Formula  Space group  Functional  Result
TiLiO2  Fddd  r2SCAN+U  44 component of the elastic stiffness tensor in Voigt notation 95.5 GPa; 55 component of the elastic stiffness tensor in Voigt notation 71.4 GPa; 66 component of the elastic stiffness tensor in Voigt notation 66.6 GPa
BiGeTe3  P2_1/m  r2SCAN+rVV10  46 component of the elastic stiffness tensor in Voigt notation 1.6 GPa